Calculated properties

tetragonal ZrRhCu2 (space group I-4m2) by r2SCAN => formation energy -0.4 eV/atom
monoclinic Sc5MgP6 (space group C2/m) by r2SCAN => formation energy -1.5 eV/atom